Simulation summary

Compound; Symmetry; Functional; Cell volume per atom [Å^3/atom]
lead bromide chloride; R-3m; r2SCAN; 31.2
LuNiGa2; Cmcm; r2SCAN; 16.2
ScNbN2; R-3m; r2SCAN; 10.9
CsNaLiCl3; Imm2; r2SCAN; 27.2